At the r²SCAN level, a neutral Fe vacancy (VFe) in monoclinic FeCoP4 (P2/m) (supercell size: 24 atoms) shows a D(E) averaged from about 0.4 eV below to about 0.4 eV above E_F of 0.187 states/eV per atom, a degree of spin polarisation around E_F of 15.59 %, a total spin moment m_s of the cell of 1.03 μB and a maximum local spin moment of 0.454 μB. According to OFR2, a Pt-on-Ir substitution (PtIr) (12-fold site) in tetragonal Y2HfIr3 (P4/mmm) (on 1 of 27 sublattice sites) (remark: doubtful) has a D(E) averaged from about 0.4 eV below to about 0.4 eV above E_F of 0.451 states/eV per atom. At the r2SCAN+D3(BJ) level, orthorhombic Zr3GaN (Cmcm) shows a D(E) averaged from about 0.4 eV below to about 0.4 eV above E_F of 0.542 states/eV per atom. According to optB88-vdW, D019 Ni3Sn (remark: doubtful: the average over energy may be far from the value at the Fermi level itself, and can even change the other way) has a D(E) averaged from about 0.4 eV below to about 0.4 eV above E_F of 0.812 states/eV per atom. At the mBEEF level, a neutral Ir vacancy in SrMg2Ir4Si4 (I-42m) (33-atom cell) shows a D(E) averaged from about 0.4 eV below to about 0.4 eV above E_F of 0.326 states/eV per atom. At the r2SCAN+SOC level, a neutral Zr vacancy (VZr) (site 5 of 5) in rhombohedral HfZr5NbN7 (R3m) (supercell size: 42 atoms) shows a D(E) averaged from about 0.4 eV below to about 0.4 eV above E_F of 0.315 states/eV per atom. At the r2SCAN-L level, a neutral Ir vacancy (VIr) in rhombohedral Y2Ir3Zn (R-3m) (supercell size: 24 atoms) shows a D(E) averaged from about 0.4 eV below to about 0.4 eV above E_F of 0.658 states/eV per atom. According to optB88-vdW, a Ni-on-Cu substitution (NiCu) in hexagonal MgCu2In (P63/mmc) (on 1 of 12 sublattice sites) has a D(E) averaged from about 0.4 eV below to about 0.4 eV above E_F of 0.311 states/eV per atom. According to r²SCAN, a Sn-on-In substitution (SnIn) in cubic Sr3InO (Pm-3m) (on 1 of 7 sublattice sites) (remark: doubtful: the average over energy may be far from the value at the Fermi level itself, and can even change the other way) has a D(E) averaged from about 0.4 eV below to about 0.4 eV above E_F of 0.582 states/eV per atom. According to r2SCAN+rVV10, Hf2Ni3CuAl2 (P3m1) has a D(E) averaged from about 0.4 eV below to about 0.4 eV above E_F of 0.463 states/eV per atom. At the TM level, Fe2P-type Pt2Ge (P-62m) shows a D(E) averaged from about 0.4 eV below to about 0.4 eV above E_F of 0.241 states/eV per atom. At the HSE06 level, a neutral Yb vacancy (VYb) in C15 YbNi2 (supercell size: 24 atoms) (remark: doubtful) shows a D(E) averaged from about 0.4 eV below to about 0.4 eV above E_F of 0.495 states/eV per atom. At the r2SCAN+SOC level, an Au-on-Pt substitution (AuPt) (next to 8 Pt and 4 Zn) in tetragonal Pt5Pd2Zn (I4/mmm) (on 1 of 25 sublattice sites) shows a D(E) averaged from about 0.4 eV below to about 0.4 eV above E_F of 0.943 states/eV per atom. At the MGGAC level, a neutral Zn vacancy (next to 4 Hf and 4 Zn) in HfPdZn2 (F-43m) (32-atom cell) shows a D(E) averaged from about 0.4 eV below to about 0.4 eV above E_F of 0.457 states/eV per atom. At the HSE06 level, triclinic Sc15WSi32 (P1) shows a D(E) averaged from about 0.4 eV below to about 0.4 eV above E_F of 0.289 states/eV per atom. According to r²SCAN, Co substituting for Nb in Nb3Se4 (P63/m) (1 in 12) has a D(E) averaged from about 0.4 eV below to about 0.4 eV above E_F of 0.344 states/eV per atom, a degree of spin polarisation around E_F of -0.59 %, a total spin moment m_s of the cell of 1.917 μB and a maximum local spin moment of 1.791 μB. According to PBEsol, Li substituting for Cu (4-fold site) in La2PdCu3As4 (C222) (1 in 9) has a D(E) averaged from about 0.4 eV below to about 0.4 eV above E_F of 0.301 states/eV per atom. At the HSE06 level, tetragonal WMo2Ga (P42/mmc) shows a D(E) averaged from about 0.4 eV below to about 0.4 eV above E_F of 0.356 states/eV per atom, a Voigt–Reuss–Hill shear modulus of 139.8 GPa, a Young's modulus E in the Hill approximation of 356.4 GPa, an elastic stiffness coefficient c11 of 501.1 GPa, an elastic stiffness coefficient c12 of 151.9 GPa and an elastic stiffness coefficient c13 of 134.8 GPa. At the PBEsol level, NbPtSi2 (P4/nmm) shows a D(E) averaged from about 0.4 eV below to about 0.4 eV above E_F of 0.453 states/eV per atom. At the PBEsol level, orthorhombic CaNb2IrPt (Fmm2) shows a D(E) averaged from about 0.4 eV below to about 0.4 eV above E_F of 0.735 states/eV per atom, a Voigt–Reuss–Hill shear modulus of 50.13 GPa, a Young's modulus E in the Hill approximation of 135.1 GPa, a Poisson's ratio ν_H in the Hill approximation of 0.347, a v_L (polycrystal) of 4.651 km s⁻¹ and a S-wave velocity of the polycrystalline material of 2.249 km s⁻¹. According to rev-vdW-DF2, a Cd-on-In substitution (CdIn) in trigonal Mg6PtIn2 (P31m) (on 1 of 12 sublattice sites) has a D(E) averaged from about 0.4 eV below to about 0.4 eV above E_F of 0.344 states/eV per atom. At the LDA level, a Cl-on-S substitution (ClS) in monoclinic Sc6Te3SeS2 (C2/m) (with 25% chlorine) shows a D(E) averaged from about 0.4 eV below to about 0.4 eV above E_F of 0.488 states/eV per atom. According to PBEsol, Sn substituting for In in MnAu5In (P4/mmm) (1 in 4) has a D(E) averaged from about 0.4 eV below to about 0.4 eV above E_F of 0.442 states/eV per atom, a degree of spin polarisation around E_F of -23.24 %, a total spin moment m_s of the cell of 17.46 μB and a maximum local spin moment of 4.117 μB. According to HSE06, a neutral Si vacancy (site 3 of 4) in Sn3Si4C3 (P1) (30-atom cell) (remark: doubtful: a label or description may not fit the structure that was computed) has a D(E) averaged from about 0.4 eV below to about 0.4 eV above E_F of 0.173 states/eV per atom. At the PBEsol level, an In-on-Si substitution (InSi) in full-Heusler MnFe2Si (on 1 of 8 sublattice sites) shows a D(E) averaged from about 0.4 eV below to about 0.4 eV above E_F of 0.795 states/eV per atom, a degree of spin polarisation around E_F of 78.89 %, a total spin moment m_s of the cell of 23.02 μB and a maximum local spin moment of 2.504 μB. According to PBEsol, monoclinic Y2OsNiSi2Ge2 (Pm) has a D(E) averaged from about 0.4 eV below to about 0.4 eV above E_F of 0.489 states/eV per atom and an excess enthalpy over a mechanical mixture of Amm2 Y2OsNiGe4 and Amm2 Y2OsNiSi4 of 2.429 meV/atom. At the PBEsol level, Al substituting for In in Sc10In3Te3 (P-62m) (1 in 6) shows a D(E) averaged from about 0.4 eV below to about 0.4 eV above E_F of 0.857 states/eV per atom. At the rVV10 level, a N-on-S substitution (NS) (site 3 of 3) in monoclinic Ta2WS5Se (Cm) (on 1 of 20 sublattice sites) shows a D(E) averaged from about 0.4 eV below to about 0.4 eV above E_F of 0.522 states/eV per atom. According to r²SCAN, a Bi-on-Si substitution (BiSi) (next to 4 Mo, 1 Si and 4 Ti) in monoclinic Ti2Mo3Si4 (P21/c) (on 1 of 16 sublattice sites) has a D(E) averaged from about 0.4 eV below to about 0.4 eV above E_F of 0.670 states/eV per atom. At the SOGGA level, a Sb-on-Ge substitution (SbGe) in tetragonal tungsten digermanide (I4/mmm) (on 1 of 18 sublattice sites) shows a D(E) averaged from about 0.4 eV below to about 0.4 eV above E_F of 0.276 states/eV per atom. According to r2SCAN+D3(BJ)+SOC, a F-on-N substitution (FN) (next to 2 Hf, 3 Nb and 1 Zr) in monoclinic ordered Hf0.5Zr0.5NbN2 (C2/m) (with 12.5% fluorine) has a D(E) averaged from about 0.4 eV below to about 0.4 eV above E_F of 0.307 states/eV per atom. At the rMS-RPBEl level, orthorhombic Ta4NbMo3 (Pmmm) shows a D(E) averaged from about 0.4 eV below to about 0.4 eV above E_F of 0.933 states/eV per atom.